ferroelectric orthorhombic (Pca2_1) HfO2 with 6.25% uncompensated oxygen vacancies (per O site), variable-cell relaxation to zero stress, Hf32O60 supercell | hybrid DFT (HSE06) (remark: not checked against measurements) | mean static permittivity (at fixed strain): 21.4 | mean optical permittivity: 5.33 | static permittivity along the long axis a (at fixed strain): 19.7 | static permittivity along b (at fixed strain): 23.0 | static permittivity along the polar axis c (at fixed strain): 21.6
isolated neutral P–S atom pair, lowest-energy state found, classical scattering from the repulsive branch, as a function of c.m. collision energy | scalar-relativistic ωB97M-V (remark: not checked against measurements) | momentum-transfer cross section (at 100 eV): 3.12 Å² | momentum-transfer cross section (at 300 eV): 1.68 Å² | momentum-transfer cross section (at 1000 eV): 0.749 Å² | momentum-transfer cross section (at 3000 eV): 0.312 Å²
clean Mo(110) surface, H2 adsorbed on a full inhibitor layer of ethanol (bound by EtOH → C2H5O* + ½ H2; 5.9 per nm²), simulation cell cross-section 1.54 nm² | transition-state theory on optB88-vdW//r²SCAN+rVV10 (remark: r2SCAN+rVV10 missed its lab check on layers' densities and losses; the reference surface relaxed to a lower form) | log10 of the rate constant of molecular desorption in s⁻¹ (150 °C): 11.8 | log10 of the rate constant of molecular desorption in s⁻¹ (250 °C): 11.8 | log10 of the rate constant of molecular desorption in s⁻¹ (350 °C): 11.8 | log10 of the rate constant of molecular desorption in s⁻¹ (450 °C): 11.7
Cr3Si-type SnMo3, cell and coordinates from the r²SCAN meta-GGA | DFT (PBEsol) | mean Fermi velocity: 5.44 ×10⁵ m/s
gallium arsenide (GaAs), Ru replacing Ga (Ru_Ga) | hybrid DFT (HSE06) (remark: spin-orbit coupling matters here, and is left out; less sure for a partly filled d or f shell) | transition level above valence band (+1/0): 0.59 eV | transition level below conduction band (+1/0): 0.77 eV
α-cristobalite SiO2(101) with a surface Si–CH3 density of 4.9 nm⁻², reacted Cl2 (split into CH3Cl (with CH3 from the slab, with no bond to the surface) and Cl (on Si)), 0.61 nm⁻² coverage | r²SCAN on r²SCAN+rVV10 geometries (remark: other products may be lower) | shift of the vacuum level by the adsorbate (relative to the adsorbate-free surface): 0.33 eV
amorphous InGaZnO4, O atom (bonded to 3 In and 1 Zn; 3.63 Å from the defect) at interstitial H (charge -1; as H on metal; nearest metals Zn at 1.6 Å, Ga at 1.9 Å, Zn at 2.7 Å, Zn at 3.0 Å and Zn at 3.6 Å) | HSE06 on r²SCAN geometries (remark: such values missed their lab check; a learned potential made the glass; usually not the lowest form at this charge) | quadrupole coupling C_Q of ¹⁷O: 2.11 MHz
hydrolytic cleavage of the Si–O bond in aqueous Si(OCH2CH3)3-OCH2CH3, in neat water with 3 additional explicit waters, associative route | LC-ωPBE-D3(BJ)/SMD//B3LYP-D4 (remark: this method missed its lab check; in ωB97M-V/SMD it lies below a neighboring minimum, so is no barrier from that side) | Gibbs energy of the second transition state relative to the separated reactants (2 H transfers, 25 °C): 96.1 kJ/mol | Gibbs energy of the third transition state relative to the separated reactants (Si-O breaks and 2 H transfers, 25 °C): 96.3 kJ/mol
tetragonal (P42/nmc) ZrO2 co-doped with Y on 6.25% and Ge on 3.12% of the cation sites, with compensating vacancies on 1.56% of the O sites, zero external stress, random alloy modelled by one Zr29Y2GeO63 SQS | r²SCAN+rVV10 (remark: not checked against measurements) | Hill bulk modulus: 201 GPa | Hill shear modulus: 72 GPa
hafnium silicate (HfSiO4) in No. 141, O monovacancy (V_O), energetically preferred configuration in each charge state | hybrid DFT (HSE06) (remark: the spin is unsure; not checked against measurements) | change in formation energy at a hydrostatic volume change of -1.5% (charge -2, Fermi level at the valence band top): 17 meV | change in formation energy at a hydrostatic volume change of +1.5% (charge -2, Fermi level at the valence band top): -45 meV | change in formation energy at -2% biaxial strain in the (001) plane (charge -2, Fermi level at the valence band top): -155 meV | change in formation energy at +2% biaxial strain in the (001) plane (charge -2, Fermi level at the valence band top): 2 meV | change in formation energy at -1% strain under uniaxial stress along [100] in the most favourable orientation (charge -2, Fermi level at the valence band top): -46 meV | change in formation energy at +1% strain under uniaxial stress along [100] in the most favourable orientation (charge -2, Fermi level at the valence band top): 1 meV
O vacancy with 2 neighboring O replaced by 2 N, near the a-Al2O3/a-InGaZnO4 interface, z = 0.4 Å into amorphous Al2O3, with z = 0 at interface 2 | hybrid DFT (HSE06) (remark: one site in one model; shallow levels aren't counted; a nearby site is lower; a lower state of another sort isn't counted; the defect moves or rebonds away from this site; includes a wider rearrangement of the stack) | stable charge with the Fermi level at the VBM of amorphous InGaZnO4: 4 e | stable charge with the Fermi level at the CBM of amorphous InGaZnO4: 2 e
monoclinic hafnium oxide, Fe interstitial defect (Fe_i), charge +1, spin 3/2, about Ci symmetry, nucleus: Fe with 4 O at 2.01 to 2.04 Å and 2 Hf at 2.48 Å, part of the defect and with the most spin | r²SCAN on HSE06 geometries (remark: transition-metal guests' couplings missed their lab check; the orbital term is left out, and may be large) | isotropic ⁵⁷Fe hyperfine coupling a: -15.6 MHz | axial ⁵⁷Fe hyperfine coupling b (A∥ = a + 2b): -7.89 MHz